Simulation summary

perovskite-type CaTiO$_3$ with 2 Al on the Ti sublattice and 1 vacancy on the O sublattice per 8 formula units, lowest-energy configuration found, zero stress, space group P1, pseudocubic axes a ≤ b ≤ c, single-domain response at 0 K and constant strain by LDA (remark: the same calculation in r2SCAN+rVV10 missed its lab check; the cell is polar, so this may be a frozen ferroelectric's response; r2SCAN+rVV10 overestimates undoped CaTiO3's permittivity) → average static dielectric constant 87.3, static dielectric constant along a 52.4, zero-frequency dielectric constant for E ∥ b 61.2, static relative permittivity along the c axis 148
Hf$_{0.5}$Zr$_{0.5}$O$_2$:La (6.25 cat%) in the monoclinic P21/c phase with compensating V_O on 1.56% of sites, in-plane lattice fixed to the polar phase's (001) plane at +1% biaxial strain, most stable orientation of this phase, one Hf$_{15}$Zr$_{15}$La$_2$O$_{63}$ special quasirandom structure by r2SCAN (remark: not checked against measurements) → ⟨ε^S⟩, static relative permittivity 20.5, ε$_⊥$ at constant strain (long axis ∥ film normal, twofold axis in the film plane) 17.3, direction-averaged optical permittivity 4.71, minimum principal static dielectric constant (clamped, constant strain) 17.0, second-largest principal static permittivity at constant strain 22.1, largest principal static dielectric constant at fixed strain 22.5
monoclinic (P21/c) Hf0.5Zr0.5O2 with Si on 18.8% of the cation sites, stress-free, one quasi-random Hf13Zr13Si6O64 cell by HSE06 → ⟨ε^S⟩, static relative permittivity 17.8, minimum principal static dielectric constant (clamped, constant strain) 15.9, second-largest principal static permittivity at constant strain 17.9, largest principal static dielectric constant at fixed strain 19.7
vacancy-compensated Mg-doped Pca2₁ Hf$_{0.5}$Zr$_{0.5}$O$_2$, Mg on 9.38% of cation sites and vacancies on 4.69% of O sites, zero stress, one Zr$_{15}$Hf$_{14}$Mg$_3$O$_{61}$ special quasirandom structure (SQS) by LDA (remark: the cell is held, and may deform if free) → ⟨ε^S⟩, static relative permittivity 36.7, ε$_a$ at fixed strain (static, long axis) 22.8, clamped static relative permittivity along b 27.2, static relative permittivity ε$_r$ along the polar c-axis at constant strain 60.0